Computed values

Ruddlesden-Popper Ca4Ti3O10, stress-free, space group P21/c, the ideal Ruddlesden-Popper cell's axes a ≤ b by DFT-PBEsol (remark: the same calculation in r2SCAN+rVV10 missed its lab check; the Ruddlesden-Popper cell can't hold tilts that may lower it) -> soft-mode frequency along the a axis 61 cm^-1, wavenumber of the soft transverse optical phonon polarised along b 61 cm^-1, soft-mode frequency (E ∥ c) 199 cm^-1, relative weight of the soft mode in the phonon part of the permittivity (E ∥ a) 0.41, ratio of the soft-mode dielectric strength to the ionic permittivity along b 0.41, Δε_soft/ε_ion along c 0.12
TiO2 anatase, film orientation: (001), biaxial strain: -3%, space group: I41/amd, axes: ideal anatase cell with a ≤ b by DFT-PBEsol (remark: the same calculation in r2SCAN+rVV10 missed its lab check; r2SCAN+rVV10 missed a lab check of how strain shifts anatase's soft mode) -> soft-mode frequency along the a axis 263 cm^-1, wavenumber of the soft transverse optical phonon polarised along b 263 cm^-1, soft-mode frequency (E ∥ c) 322 cm^-1, relative weight of the soft mode in the phonon part of the permittivity (E ∥ a) 0.55, ratio of the soft-mode dielectric strength to the ionic permittivity along b 0.55, Δε_soft/ε_ion along c 1